Simulation summary

a free-standing (101) film of 6 cation layers cut from tetragonal (P42/nmc) Hf0.5Zr0.5O2, indexed on a 3.6 × 3.6 × 5.2 Å cell, Hf and Zr in alternate planes, bare, doped with 2 Gd for Hf and 1 O vacancy per 45 Å² cell, dopants in the outermost cation layer / PBEsol on r²SCAN+rVV10 geometries (remark: not checked against measurements; the doped film is only metastable) / solution energy (taking up bixbyite Gd2O3 and giving off monoclinic HfO2): -0.889 eV per Gd / change on doping in the vacuum-level step (face near the dopants minus far face): -0.17 eV
a free-standing (101) film of 6 cation layers cut from tetragonal (P42/nmc) HfO2, indexed on a 3.6 × 3.6 × 5.2 Å cell, bare, doped with 2 Gd for Hf and 1 O vacancy per 45 Å² cell, dopants in the middle layers / PBEsol on r²SCAN+rVV10 geometries (remark: not checked against measurements; the doped film is only metastable) / solution energy (taking up bixbyite Gd2O3 and giving off monoclinic HfO2): -0.241 eV per Gd / magnitude of the change on doping in the vacuum-level step: 0.38 eV